At the LAK ΔSCF on r²SCAN geometries level, a Hf atom (bonded to 5 O at 2.05 to 2.15 Å and 1 F at 2.17 Å; bonded to the added F; 3.0 Å into the orthorhombic Hf0.5Zr0.5O2 from the electrode's outer plane that the polarization points towards) at F on O's site (2.0 Å into the orthorhombic Hf0.5Zr0.5O2 from the electrode's outer plane that the polarization points towards) in a stack of orthorhombic Hf₀.₅Zr₀.₅O₂ sandwiched between two TiN(111) electrodes with 5.6 extra O/nm² (remark: atoms' shifts narrowly missed their lab check; one small model of the interface; the oxide has a head-to-head domain wall; a final state screened by an electron from the metal, up to 1 eV under the poorly screened one; the oxide's binding energies are probably too high) shows a Hf 4f binding energy relative to gas-phase HfF₄ (solid referenced to the Fermi level, gas to the vacuum level) of -8.67 eV.
According to r²SCAN+rVV10, boron-doped wurtzite GaN (16.7% of cation sites) (film orientation (0001), -2% biaxial strain, Ga₄₀B₈N₄₈ simulation cell, one quasi-random structure) has a mean Z*⊥(Ga), perpendicular to c of 2.59 e, a mean Z*zz of Ga (z ∥ c) of 2.75 e, a mean Z*⊥(B), perpendicular to c of 2.37 e, a mean Z*zz of B (z ∥ c) of 2.47 e, a mean Z*⊥(N), perpendicular to c of -2.55 e and a mean Z*zz of N (z ∥ c) of -2.70 e.
According to r2SCAN meta-GGA, hcp Ru(0001) with a flat, clean surface ((1×1) slab) (remark: not checked against measurements) has an interband share of electron reflection of 0.12.
According to r²SCAN ΔSCF on r²SCAN+rVV10 geometries, a C atom (in C7H6O; bonded to H and 2 C; one of 5 alike) of reacted benzaldehyde (inserted into a surface Si-O bond) on amorphous SiO₂ surface with OH at an areal density of 4.1 nm⁻² (surface coverage 0.69 nm⁻²) (remark: not checked against measurements; one small patch, and a learned potential made the glass; the surface is metastable, as it has a lower form; other products may be lower) has a core-level C 1s binding-energy shift (relative to C bonded to H and 2 C in gaseous benzaldehyde, 1.39 and 1.39 Å from its heavy neighbours) of -0.59 eV, an initial-state part of the C 1s shift (relative to C bonded to H and 2 C in gaseous benzaldehyde, 1.39 and 1.39 Å from its heavy neighbours) of 0.01 eV and a final-state (screening) part of the C 1s shift (relative to C bonded to H and 2 C in gaseous benzaldehyde, 1.39 and 1.39 Å from its heavy neighbours) of -0.60 eV.
According to HSE06 on r²SCAN geometries, InP (F-43m) with Mg on 6.25% of the In sites (1.2×10²¹ cm⁻³) (periodic array of neutral dopants, at the undoped r2SCAN+rVV10 lattice, no spin-orbit coupling) (remark: not checked against measurements) has an rms hole–impurity matrix element times supercell volume at momentum transfer 0.76 Å⁻¹, 0.25 eV from the band edge of 22 eV Å³.
At the collision-limit rate theory on PW6B95-D3(BJ)//ωB97X-D3(BJ) level, the reaction of SnCl₂ with CH₃OH to form Sn(CH₃O)Cl and HCl in the gas phase (remark: the same calculation in ωB97M-V missed its lab check on rates; no saddle was found, and the real rate may be far lower) shows a base-10 logarithm of an upper limit to the limiting high-pressure rate constant k∞ in cm³ molecule⁻¹ s⁻¹ at 100 °C of -17.6, a base-10 logarithm of an upper limit to the limiting high-pressure rate constant k∞ in cm³ molecule⁻¹ s⁻¹ at 200 °C of -16.0, a base-10 logarithm of an upper limit to the limiting high-pressure rate constant k∞ in cm³ molecule⁻¹ s⁻¹ at 300 °C of -14.9 and a base-10 logarithm of an upper limit to the limiting high-pressure rate constant k∞ in cm³ molecule⁻¹ s⁻¹ at 400 °C of -14.2.
At the rev-vdW-DF2 level, O absorbed interstitially just beneath the IrAl(110) surface with Al/Ir termination (O: 2.0 at./nm², strongest-binding site 2.15–4.3 Å deep) (remark: this method missed its lab check on pure metals; a whole plane shifted sideways, so it may depend on the slab's size) shows a reaction energy for H₂O(g) → O(absorbed) + H₂(g) (negative if exothermic) of 3.18 eV and an energy referenced to oxygen adsorbed on the surface of 3.59 eV.
According to r²SCAN+rVV10//rev-vdW-DF2, the reaction Si3H8* → SiH3SiHSiH3* + H* on Si-terminated CoSi2(111) precovered with 6.3 CH2CHCH2 per nm² (1.12 nm² surface supercell) (remark: the same calculation in rev-vdW-DF2 missed its lab check on clean surfaces' barriers; the surface itself rearranges; the search may have missed a lower arrangement of the layer; the barrier may be too low, as DFT didn't follow the whole path) has a reaction barrier measured from the adsorbed reactant of 2.35 eV and an Ea,app (from the gas-phase reactant) of 1.91 eV.
At the rev-vdW-DF2 level, Al(CH₃) adlayer on the Al-terminated θ-CuAl₂(001) surface (1.46 nm² surface supercell) (remark: not checked against measurements; the surface itself rearranges; lies above a mixture of thinner and denser layers in rev-vdW-DF2) shows a mean formation energy per adsorbate at 2.7 per nm², against Al(s), CH₄(g) and H₂(g) of 0.17 eV and a mean formation energy per adsorbate at 4.1 per nm², against Al(s), CH₄(g) and H₂(g) of 0.16 eV.
According to r²SCAN+rVV10, a 6-atom Rh cluster on Pt(111) (lowest form found, unreacted with the surface) (remark: this method missed its lab check; includes a change of the slab's own moment; the program warned about an electronic state; its magnetic state differs between methods) has a cluster binding energy per atom vs. separated adatoms on the surface (positive = bound) of 0.74 eV and an energy cost of splitting off one atom as an isolated adatom of 0.94 eV.
According to HSE06 (partly with r²SCAN force constants) + T-matrix and Boltzmann transport, Tiᵢ in 3C-SiC ([defect] = 1×10²⁰ cm⁻³, q = +4, ignoring scattering from mobile carriers) (remark: the same calculation in r2SCAN missed its lab check on dopants that give free carriers; the defect's scattering is probably a little low; may not be converged in the phonon mesh; from a small supercell, whose images affect the defect strongly) has a lattice thermal conductivity at 300 K with defect scattering from force-constant changes only (defect mass neglected) of 282 W m⁻¹ K⁻¹.
At the r²SCAN+rVV10 level, one Ni atom on suspended single-layer 1T-TiS₂ with a closest-spaced pair of V_S, one per face (relaxed adsorption geometry) shows a net atomic charge of Ni from Bader analysis of 0.31 e, a Hirshfeld-partitioned spin magnetization on Ni of 0.03 Bohr magnetons, a net magnetic moment (spin) of 4 Bohr magnetons, a minimum Ni–S distance of 2.07 Å and a minimum Ni–Ti distance of 2.56 Å.
At the scalar-relativistic r²SCAN level, the selenium–tungsten neutral-atom pair in isolation (lowest state found, a positive value means W is the positive end of the dipole) shows a net electric dipole at a pair distance of 1.4 Å of -0.20 D, a net electric dipole at a pair distance of 1.5 Å of 0.26 D, a net electric dipole at a pair distance of 1.6 Å of 0.58 D, a net electric dipole at a pair distance of 1.8 Å of 1.05 D, a net electric dipole at a pair distance of 2 Å of 1.51 D and a net electric dipole at a pair distance of 2.2 Å of 3.28 D.
According to PBEsol ΔSCF on HSE06 geometries, an In atom (bonded to 5 O at 1.98 to 2.43 Å; 3.3 Å from the defect's centre; 0.7 Å into the amorphous SiO2 from the interface) at an O vacancy (charge 0; 1.3 Å into the amorphous InGaZnO4 from the interface) in a stack of amorphous SiO₂ film on amorphous InGaZnO₄ (remark: atoms' shifts narrowly missed their lab check; one small model of the interface; includes a wider rearrangement of the stack) has a change in the same atom's In 3d binding energy on introducing the defect of 0.46 eV, an In 3d chemical shift due to initial-state effects, relative to the same atom in the defect-free system of 0.48 eV and a ΔEB^final(In 3d), screening term only, vs. the same atom without the defect of -0.02 eV.
At the HSE06 hybrid DFT level, wz-Al₀.₆₇Sc₀.₃₃N containing substitutional C and O at anion-site fractions of 2.08% and 2.08%, respectively (zero external stress, random alloy modelled by one Al₃₂Sc₁₆CN₄₆O SQS) (remark: this method missed its lab check) shows a theoretical band-gap energy (counting any defect levels) of 3.78 eV.
At the r2SCAN meta-GGA level, As on N's site in wurtzite GaN (space group P63mc) (charge +1, 1 unpaired electron) (remark: rough, as its electronic state depends on the k-points; sensitive to a small gap between the defect's levels) shows a minimum principal value of the onsite force-constant tensor Φii of the arsenic atom of 14.8 eV/Å², an on-site force constant of As along the intermediate principal axis of 18.3 eV/Å² and an As self-force constant along the stiffest principal axis of 20.6 eV/Å².